Simulation summary

formula & space group & case & theory & remark & result \\
\hline
zinc-blende InP & F-43m & Be on In's site next to O on P's site, charge +2, atom: Be with 1 O at 1.50 Å and 2 P at 2.14 Å, part of the defect & r2SCAN ΔSCF & such values missed their lab check, which had only other elements; one k-point can split like atoms by about 0.3 eV; functionals differ on Be's initial-state shifts & initial-state Be 1s binding-energy shift with respect to the Be_In defect with charge -1 0.14 eV; final-state component of the Be 1s CLS (vs. Be_In with q = -1) 0.79 eV \\
zinc-blende BN & - & Si–Be complex (Si_B–Be_B), charge 0, atom: Be with 4 N at 1.62 to 1.66 Å, part of the defect & r2SCAN ΔSCF & such values missed their lab check, which had only other elements; functionals differ on Be's initial-state shifts & initial-state Be 1s binding-energy shift with respect to the Be_B defect with charge -1 0.87 eV; final-state component of the Be 1s CLS (vs. Be_B with q = -1) 0.01 eV \\